Computed values

We ran r2SCAN+rVV10 on the NiSi₂(111)/monolayer WSSe (S side down) contact and found that its unrelaxed W_sep is 0.360 J/m2, its vertical distance between the monolayer and the surface is 3.13 Å, its work function Φ of the contact is 4.548 eV and its change in vacuum level upon adsorption of the 2D material is -0.732 eV.